DFT results

PdVO3 [P-1]; r²SCAN+U; bulk modulus 154 GPa
Mn2VO5 [Pnma], window: 50 100; r²SCAN+U; strongest infrared line between 50 and 100 cm⁻¹ 88 cm⁻¹; strength of the strongest infrared line between 50 and 100 cm⁻¹ 50 km/mol per formula unit; strength per volume of all the infrared lines between 50 and 100 cm⁻¹ 0.95 km/mol per Å³; share of the strongest infrared line between 50 and 100 cm⁻¹ in the strength of all 1 %; highest vibration at Γ, without the longitudinal shift 926 cm⁻¹